Computed values

When the gas-phase dissociative electron attachment e⁻ + Ir(Me-amd)(CO)2 → Ir(CO)2 + Me-amd⁻ (Me-amd: N,N'-dimethylacetamidinato) is calculated with PBE0-D3(BJ)//ωB97X-D3(BJ) (remark: not checked against measurements), the thermochemical threshold at 0 K is 2.76 eV. When the gas-phase ion-pair formation e⁻ + In(iPr)3 → In(iPr)2⁺ + iPr⁻ + e⁻ is calculated with B2GP-PLYP-D3(BJ)//ωB97X-D3(BJ) (remark: not checked against measurements), the thermochemical threshold at 0 K is 8.04 eV. When dissociative electron ionisation of isolated TaF2(OH) (products: TaF2, OH⁺, 2 e⁻) is calculated with ωB97M-V//ωB97X-D3(BJ) (remark: not checked against measurements; a ground state's spin is unsure), the thermochemical threshold at 0 K is 18.67 eV. When the GaBr2(C2H4)⁺ + Br + 2e⁻ channel in electron ionization of gaseous GaBr3(C2H4) is calculated with CCSD(T)//ωB97X-D3(BJ) (remark: not checked against measurements), the thermochemical threshold at 0 K is 10.45 eV. We ran B2GP-PLYP-D3(BJ)//ωB97X-D3(BJ) on the gas-phase dipolar dissociation e⁻ + C7F8 → C6F5⁻ + CF3⁺ + e⁻ (parent molecule: octafluorotoluene) (remark: not checked against measurements) and found that its thermochemical threshold at 0 K is 10.44 eV. We ran CCSD(T)//ωB97X-D3(BJ) on the gas-phase ion-pair formation e⁻ + IrMeF → IrMe⁺ + F⁻ + e⁻ (remark: not checked against measurements; a ground state's spin is unsure) and found that its thermochemical threshold at 0 K is 9.05 eV. We ran CCSD(T)//ωB97X-D3(BJ) on the gas-phase dissociative ionization e⁻ + LaCl3(NH3) → LaCl3⁺ + NH3 + 2 e⁻ (remark: not checked against measurements) and found that its thermochemical threshold at 0 K is 11.43 eV. We ran r2SCAN-D4//ωB97X-D3(BJ) on the gas-phase DEA channel MnH(CO)3 + e⁻ → MnH(CO)2⁻ + CO (remark: not checked against measurements; a ground state's spin is unsure) and found that its thermochemical threshold at 0 K is -0.12 eV. We ran PBE0-D3(BJ)//ωB97X-D3(BJ) on the gas-phase ion-pair formation e⁻ + SnMe3(NEt2) → SnMe3⁻ + NEt2⁺ (rearranged) + e⁻ (remark: not checked against measurements) and found that its thermochemical threshold at 0 K is 6.23 eV. When the gas-phase dissociative ionization e⁻ + BMe2(NHMe) → BMe2⁺ + NHMe + 2 e⁻ is calculated with ωB97M-V//ωB97X-D3(BJ) (remark: not checked against measurements), the thermochemical threshold at 0 K is 11.49 eV. We ran CCSD(T)//ωB97X-D3(BJ) on the gas-phase dissociative electron attachment e⁻ + AsH2(OEt) → AsH2⁻ + OEt (remark: not checked against measurements; a structure keeps a stray imaginary mode) and found that its thermochemical threshold at 0 K is 1.66 eV. When the gas-phase dipolar dissociation e⁻ + W(CO)5(NH3) → W(CO)5⁻ + NH3⁺ + e⁻ is calculated with PBE0-D3(BJ)//ωB97X-D3(BJ) (remark: not checked against measurements), the thermochemical threshold at 0 K is 9.19 eV.